DFT (r2SCAN) predicts that rhombohedral LaB2C (R-3m) has a mean atomic volume of 13.0 Å³/atom.

r²SCAN+U+rVV10 gives monoclinic CuAl3Si2O9 (Cm) a mean atomic volume of 10.8 Å³/atom.

r²SCAN+rVV10 predicts that pseudocubic CdIn2Se4 has a mean atomic volume of 28.6 Å³/atom.

DFT (r2SCAN) gives orthorhombic Ca2WTeO8 (Pnc2) a mean atomic volume of 13.7 Å³/atom.